periclase (MgO), B_O, charge +3, B relaxed off the site, like an interstitial beside a vacancy, no free-carrier scattering
functional: PBEsol (partly with r²SCAN force constants) + T-matrix and Boltzmann transport
remark: the same calculation in r2SCAN missed its lab check on dopants that give free carriers; the defect's scattering is probably a little low
phononic thermal conductivity at room temperature with 1 × 10¹⁷ defects per cubic centimeter: 54.2 W/(m K)
phonon heat conductivity for 1 × 10¹⁸ defects per cubic centimetre at room temperature: 53.8 W/(m K)
kL (300 K, defect conc. 1e19 cm⁻³): 50.5 W/(m K)
lattice thermal conductivity at room temperature for a defect concentration of 1 × 10²⁰ cm⁻³: 34.3 W/(m K)
κ_lat(300 K) at a defect concentration of 1×10²¹ cm⁻³: 14.2 W/(m K)

diamond cubic Si, K_i, charge +1, no free-carrier scattering, 1e20 defects/cm³
functional: HSE06 (partly with r²SCAN force constants) + T-matrix and Boltzmann transport
remark: the same calculation in r2SCAN missed its lab check on dopants that give free carriers
lattice contribution to thermal conductivity at room temperature including boundary scattering with Lb = 20 nm: 12.0 W/(m K)
lattice contribution to thermal conductivity at room temperature including boundary scattering with Lb = 100 nm: 22.7 W/(m K)
lattice contribution to thermal conductivity at room temperature including boundary scattering with Lb = 1000 nm: 41.4 W/(m K)

4H-CSi in P63mc, #186, La_Si, 4H polytype, quasi-cubic (k) Si site, charge -1, no free-carrier scattering, averaged over directions
functional: r²SCAN + T-matrix and Boltzmann transport
remark: this method missed its lab check on dopants that give free carriers; the defect's scattering is probably a little low; rough, as it's largely extrapolated to long waves
κ_lat(300 K) at a defect concentration of 1×10²¹ cm⁻³: 36.5 W/(m K)

alpha-GaN, averaged over directions
functional: r²SCAN + Boltzmann transport (3- and 4-phonon scattering)
remark: only informally compared with measurements
isotopically pure lattice thermal conductivity at room temperature: 332 W/(m K)

α-Al2O3 in R-3c, interstitial Li, charge +1, no free-carrier scattering, averaged over directions
functional: HSE06 (partly with r²SCAN force constants) + T-matrix and Boltzmann transport
remark: the same calculation in r2SCAN missed its lab check on dopants that give free carriers; the defect's scattering is probably a little low
phononic thermal conductivity at room temperature with 1 × 10¹⁷ defects per cubic centimeter: 37.3 W/(m K)
phonon heat conductivity for 1 × 10¹⁸ defects per cubic centimetre at room temperature: 37.3 W/(m K)
kL (300 K, defect conc. 1e19 cm⁻³): 37.0 W/(m K)
lattice thermal conductivity at room temperature for a defect concentration of 1 × 10²⁰ cm⁻³: 34.5 W/(m K)
κ_lat(300 K) at a defect concentration of 1×10²¹ cm⁻³: 25.7 W/(m K)

AlSb in F-43m, #216, Ni_i, neutral, 1e20 defects/cm³
functional: PBEsol (partly with r²SCAN force constants) + T-matrix and Boltzmann transport
remark: the same calculation in r2SCAN missed its lab check
lattice contribution to thermal conductivity at room temperature including boundary scattering with Lb = 20 nm: 3.62 W/(m K)
lattice contribution to thermal conductivity at room temperature including boundary scattering with Lb = 100 nm: 7.10 W/(m K)
lattice contribution to thermal conductivity at room temperature including boundary scattering with Lb = 1000 nm: 13.6 W/(m K)

zinc-blende InP in F-43m, Li on In's site, charge -2, no free-carrier scattering, 1e20 defects/cm³
functional: PBEsol (partly with r²SCAN force constants) + T-matrix and Boltzmann transport
remark: the same calculation in r2SCAN missed its lab check on dopants that give free carriers; the defect's scattering is probably a little low; the change in the bonds probably reaches beyond the atoms calculated
lattice contribution to thermal conductivity at room temperature including boundary scattering with Lb = 20 nm: 3.19 W/(m K)
lattice contribution to thermal conductivity at room temperature including boundary scattering with Lb = 100 nm: 6.16 W/(m K)
lattice contribution to thermal conductivity at room temperature including boundary scattering with Lb = 1000 nm: 11.2 W/(m K)

wurtzite AlN in P63mc, Sc on Al's site, neutral, 1e20 defects/cm³, averaged over directions
functional: r²SCAN + T-matrix and Boltzmann transport
remark: this method missed its lab check
lattice contribution to thermal conductivity at room temperature including boundary scattering with Lb = 20 nm: 31.5 W/(m K)
lattice contribution to thermal conductivity at room temperature including boundary scattering with Lb = 100 nm: 70.4 W/(m K)
lattice contribution to thermal conductivity at room temperature including boundary scattering with Lb = 1000 nm: 125 W/(m K)